In₆AuAgLa₂ in P4mm, 2/2 superlattice; DFT (PBEsol) (remark: doubtful: differences from other cells or methods may come from unequal k-meshes, smearings or other settings); density of states within about 0.4 eV of the Fermi level: 0.354 states/eV per atom
Ti₆TeS in C2/m, 2/2 superlattice; DFT-LDA (remark: doubtful: it includes the strain energy of another functional's geometry); formation energy: -0.68 eV per atom